First-principles data

Formula  Space group  System  Method  Remark  Result
Al–Cl scission on Al/Ni-terminated NiAl(110) (*Al(CH3CH(CH2)CH3)Cl → *Al(CH3CH(CH2)CH3) + *Cl)  -  -  rev-vdW-DF2  this method puts whole depositions too far uphill  reaction energy E_rxn, non-interacting separate adsorbates 0.43 eV
gas-phase DEA reaction SeOCl + e⁻ → SeCl⁻ + O  -  -  ωB97M-V//ωB97X-D3(BJ)  not checked against measurements  0 K thermochemical threshold energy 1.45 eV
Mo(110): cyclo[CCHCH(O)CHCHCH]* → cyclo[CCCH(O)CHCHCH]* + H*  -  -  harmonic transition-state theory on RPBE//rev-vdW-DF2  -  log10 of the rate constant of the forward reaction in s⁻¹ at 200 °C 2.2; log10 of the rate constant of the forward reaction in s⁻¹ at 300 °C 4.2; log10 of the rate constant of the forward reaction in s⁻¹ at 400 °C 5.6; log10 of the backward rate constant in site⁻¹ s⁻¹ at 300 °C and unit coverages 3.0
bare W(110)  -  trimethylamine adsorbed, 1.13 nm² cell  r²SCAN+rVV10  -  adsorption-induced dipole moment per cell, positive if its positive end points away from the surface 0.68 e Å; Φ(with adsorbate) − Φ(without adsorbate) -1.10 eV; shift in the adsorption energy due to zero-point vibrations 0.05 eV; entropy of adsorption in the harmonic approximation at 250 °C and 1 bar -167 J/(mol K)
gas-phase insertion Co(tmeda)Cl2 + SiCl2 → Co(SiCl3)(tmeda)Cl  -  tmeda: tetramethylethylenediamine  ωB97X-D3(BJ)  -  separation in the product of the cobalt and chlorine atoms whose bond was cleaved 3.79 Å; MBO of the broken Co–Cl bond in the product 0.03; r(Co–Si) for the bond formed in the product 2.38 Å; Mayer bond order of the new Co-Si bond in the product 0.87; r(Si–Cl) for the bond formed in the product 2.07 Å; Mayer bond order of the new Si-Cl bond in the product 1.13
amorphous indium gallium zinc oxide with an atomic ratio of In:Ga:Zn = 2:2:1  -  Zn atom (bonded to 4 O at 1.89 to 2.16 Å), pristine structure from quench run 6  LAK on r²SCAN geometries  such values missed their lab check; a learned potential made the glass  zinc-67 quadrupolar coupling C_Q 29.7 MHz
the gas-phase dissociation SiF2ClBr → SiF2Br + Cl  -  -  CCSD(T)//ωB97X-D3(BJ)  not checked against measurements  BDE(0 K) 4.88 eV
Ruddlesden-Popper Sr3Ti2O7 supercell (2 f.u.) containing 2 La on the Sr sublattice and 2 Sc on the Ti sublattice  -  lowest arrangement found, stress-free, space group P-1, the ideal Ruddlesden-Popper cell's axes a ≤ b, single domain at 0 K and fixed strain  DFT-PBEsol  the same calculation in r2SCAN+rVV10 missed its lab check  effective dielectric constant along the a axis over a ±1 MV/cm field range 40.7; dielectric polarisation induced along a by a 1 MV cm⁻¹ field 3.51 μC/cm²; a-axis stored energy density U at 1 MV/cm 1.75 J/cm³
electron-impact dissociative attachment of AlClBr2 gas forming AlClBr and Br⁻  -  -  r²SCAN-D4//ωB97X-D3(BJ)  not checked against measurements  0 K thermochemical threshold energy 0.83 eV
gas-phase dissociative ionization e⁻ + MeN=CH2 → CH3NCH⁺ + H + 2 e⁻  -  parent molecule: N-methylmethanimine  B2GP-PLYP-D3(BJ)//ωB97X-D3(BJ)  this method's mean absolute error is over its lab check's limit  0 K thermochemical threshold energy 10.21 eV
gas-phase reaction MoOF4 + SiH(OSiH3)3 → Mo(Si(OSiH3)3)(OH)F4  -  second reactant: a molecular model of a hydride; surface modeled: silica  ωB97M-V//ωB97X-D3(BJ)  -  κ_Eck at 100 °C for the highest-lying TS 6; κ_Eck at 200 °C for the highest-lying TS 2.6; κ_Eck at 300 °C for the highest-lying TS 1.9; κ_Eck at 400 °C for the highest-lying TS 1.5
Mo(CO)2(ads) → Mo(CO)(ads) + CO(ads) on hexagonal MoSi2(10-11) (Si termination)  -  -  harmonic transition-state theory on r²SCAN+rVV10//rev-vdW-DF2  the same calculation in rev-vdW-DF2 missed its lab check on barriers; the surface itself rearranges; only an estimate, as no saddle converged  log10 of the rate constant of the forward reaction in s⁻¹ at 200 °C 4.0; log10 of the rate constant of the forward reaction in s⁻¹ at 300 °C 5.5; log10 of the rate constant of the forward reaction in s⁻¹ at 400 °C 6.6
pyridine adsorbed on β-Si3N4(0001) with 6.0 F and 6.0 NH per nm²  -  coverage 0.67 per nm², intact  r²SCAN+rVV10  -  slab deformation energy 0.02 eV; adsorbate strain energy (distortion/interaction analysis) 0.00 eV; adsorbate-surface interaction energy relative to the deformed fragments -0.52 eV; nonlocal correlation contribution to the adsorption energy (dispersion) -0.26 eV
reaction TaNF* → TaN* + F* on N-terminated ε-TaN(10-11)  -  -  r²SCAN+rVV10//rev-vdW-DF2  the same calculation in rev-vdW-DF2 missed its lab check  barrier height from the adsorbed reactant to the transition state 1.01 eV
gaseous GeMe2(NC4H8)  -  name: dimethyl(pyrrolidino)germanium  ωB97M-V//ωB97X-D3(BJ)  not checked against measurements  AEA 1.37 eV
alpha-gallium(III) oxide  R-3c  yttrium at the gallium position (Y_Ga), neutral charge state, defect density 1×10²⁰ cm⁻³  r²SCAN + T-matrix and Boltzmann transport  this method missed its lab check  average phonon-defect scattering rate at 1.5 THz due to force-constant changes only 0.85 ns⁻¹; average phonon-defect scattering rate at 2 THz due to force-constant changes only 3.2 ns⁻¹; average phonon-defect scattering rate at 3 THz due to force-constant changes only 41 ns⁻¹; average phonon-defect scattering rate at 4 THz due to force-constant changes only 79 ns⁻¹; average phonon-defect scattering rate at 6 THz due to force-constant changes only 34 ns⁻¹; average phonon-defect scattering rate at 8 THz due to force-constant changes only 84 ns⁻¹